crystal	space group	method	mixing enthalpy with respect to C2/m Sb2InSe4Cl and C2/m Sb2InS4Cl [meV per atom]
Sb4In2SeS7Cl2	P1	PBEsol	4.331